Within r2SCAN, RuPdF₆ [#148] is found to have a cell volume per atom of 13.1 Å^3/atom.
When As (R-3m) is measured, the highest zone-centre phonon is 257 cm⁻¹ (A1g mode, crystalline arsenic, Raman). Within r2SCAN+rVV10, rhombohedral arsenic (remark: without LO-TO splitting) is found to have a highest optical phonon frequency at Γ of 261 cm-1.